DFT results

CdRb2Cs2Sb2 [R-3m] by r2SCAN+rVV10 shifted to the HSE06 gap => refractive index extrapolated to infinite wavelength 2.36, electronic dielectric constant 5.59, n(589 nm) 3.18, long-wavelength Δn 0.574, birefringence value (Δn) at λ = 589 nm 1.344, photon energy hν at the 1 per micron onset of direct absorption 2.01 eV
C10H8BiCl3N2 [P-1] by r2SCAN+rVV10 shifted to the HSE06 gap => refractive index extrapolated to infinite wavelength 1.90, electronic dielectric constant 3.63, n(589 nm) 1.97, long-wavelength Δn 0.255, birefringence value (Δn) at λ = 589 nm 0.295, Abbe value 18
Cs2LiCr(CN)6 [P21/c] by r2SCAN shifted to the HSE06 gap => refractive index extrapolated to infinite wavelength 1.63, electronic dielectric constant 2.66, n(589 nm) 1.65, long-wavelength Δn 0.005, birefringence value (Δn) at λ = 589 nm 0.006, Abbe value 42
Rb2GeAs2Se6 [P-3] by r2SCAN+rVV10 shifted to the HSE06 gap => refractive index extrapolated to infinite wavelength 2.97, electronic dielectric constant 8.82, n(589 nm) 2.60, long-wavelength Δn 0.791, birefringence value (Δn) at λ = 589 nm 0.037, photon energy hν at the 1 per micron onset of direct absorption 1.18 eV